Compound; Symmetry; System; Theory; Mean outward relaxation of the nearest neighbours around the defect [Å]; Largest displacement of a host atom [Å]
TiMoS2Se2; P-6m2; neutral S-on-Se antisite, 24-atom cell; r2SCAN+D3(BJ); -0.026; 0.030